C18H10BF2N3 in No. 2; r2SCAN+rVV10; mean atoms-in-molecules (AIM) basin volume for C: 10.0 Å^3; mean atoms-in-molecules (AIM) basin volume for H: 6.4 Å^3; mean atoms-in-molecules (AIM) basin volume for B: 1.2 Å^3; mean atoms-in-molecules (AIM) basin volume for N: 16.0 Å^3; mean atoms-in-molecules (AIM) basin volume for F: 15.9 Å^3
Rh6SnSb in No. 225; DFT (r2SCAN); mean atoms-in-molecules (AIM) basin volume for Rh: 15.3 Å^3; mean atoms-in-molecules (AIM) basin volume for Sn: 14.1 Å^3; mean atoms-in-molecules (AIM) basin volume for Sb: 15.3 Å^3
K4La3PuO8 in No. 166; r2SCAN+U; mean atoms-in-molecules (AIM) basin volume for K: 19.9 Å^3; mean atoms-in-molecules (AIM) basin volume for La: 19.3 Å^3; mean atoms-in-molecules (AIM) basin volume for Pu: 19.3 Å^3; mean atoms-in-molecules (AIM) basin volume for O: 17.0 Å^3
Ca2Cu3Al9 in No. 15; DFT (r2SCAN); mean atoms-in-molecules (AIM) basin volume for Ca: 13.4 Å^3; mean atoms-in-molecules (AIM) basin volume for Cu: 22.2 Å^3; mean atoms-in-molecules (AIM) basin volume for Al: 15.8 Å^3
Ra2CmOsO6 in No. 225; DFT (r2SCAN); mean atoms-in-molecules (AIM) basin volume for Ra: 25.6 Å^3; mean Bader volume per curium atom: 16.1 Å^3; mean atoms-in-molecules (AIM) basin volume for Os: 10.7 Å^3; mean atoms-in-molecules (AIM) basin volume for O: 13.2 Å^3
NbVW6 in No. 65; DFT (r2SCAN); mean atoms-in-molecules (AIM) basin volume for Nb: 13.4 Å^3; mean atoms-in-molecules (AIM) basin volume for V: 10.3 Å^3; mean atoms-in-molecules (AIM) basin volume for W: 17.1 Å^3
TiNi9As2 in No. 123; DFT (r2SCAN); mean atoms-in-molecules (AIM) basin volume for Ti: 8.8 Å^3; mean atoms-in-molecules (AIM) basin volume for Ni: 10.9 Å^3; mean atoms-in-molecules (AIM) basin volume for As: 14.1 Å^3
ZnTa4Te4Se4 in No. 216; r2SCAN+rVV10; mean atoms-in-molecules (AIM) basin volume for Zn: 16.1 Å^3; mean atoms-in-molecules (AIM) basin volume for Ta: 15.0 Å^3; mean atoms-in-molecules (AIM) basin volume for Te: 32.6 Å^3; mean atoms-in-molecules (AIM) basin volume for Se: 28.8 Å^3
SrGeMoO5 in No. 15; r2SCAN+U; mean atoms-in-molecules (AIM) basin volume for Sr: 16.6 Å^3; mean atoms-in-molecules (AIM) basin volume for Ge: 7.9 Å^3; mean atoms-in-molecules (AIM) basin volume for Mo: 10.7 Å^3; mean atoms-in-molecules (AIM) basin volume for O: 14.5 Å^3
Rb2MnI2Cl4 in No. 139; r2SCAN+U+rVV10; mean atoms-in-molecules (AIM) basin volume for Rb: 29.5 Å^3; mean atoms-in-molecules (AIM) basin volume for Mn: 10.0 Å^3; mean atoms-in-molecules (AIM) basin volume for I: 42.4 Å^3; mean atoms-in-molecules (AIM) basin volume for Cl: 30.7 Å^3
Ca2ZnAsP in No. 36; DFT (r2SCAN); mean atoms-in-molecules (AIM) basin volume for Ca: 14.2 Å^3; mean atoms-in-molecules (AIM) basin volume for Zn: 15.6 Å^3; mean atoms-in-molecules (AIM) basin volume for As: 37.5 Å^3; mean atoms-in-molecules (AIM) basin volume for P: 32.1 Å^3
ZrRhIrZn in F-43m; DFT (r2SCAN); mean atoms-in-molecules (AIM) basin volume for Zr: 11.8 Å^3; mean atoms-in-molecules (AIM) basin volume for Rh: 17.8 Å^3; mean atoms-in-molecules (AIM) basin volume for Ir: 21.0 Å^3; mean atoms-in-molecules (AIM) basin volume for Zn: 11.5 Å^3